First-principles data

r²SCAN run on LaBe13 [Fm-3c] finished: 5d-projected electron count per La site in the occupied bands = 2.2, normalized first moment of the occupied La 5d projected density of states about EF = -2.50 eV, 4f-projected electron count per La site in the occupied bands = 0.1, normalized first moment of the occupied La 4f projected density of states about EF = -2.04 eV
r2SCAN+U run on Gd6PuO12 [R-3] finished: 5d-projected electron count per Gd site in the occupied bands = 1.2, occupied Gd 5d band centre relative to the VBM = -2.45 eV, 4f-projected electron count per Gd site in the occupied bands = 7.1, occupied Gd 4f band centre relative to the VBM = -2.22 eV, 6d-projected electron count per Pu site in the occupied bands = 1.6, occupied Pu 6d band centre relative to the VBM = -3.62 eV